First-principles data

| crystal | space group | functional | formation energy [eV per atom] |
|---|---|---|---|
| MgIn2Te4 (magnesium indium telluride) | I-4 | r2SCAN+rVV10 | -0.61 |
| InGeSiP | Pmc21 | r2SCAN+rVV10 | -0.15 |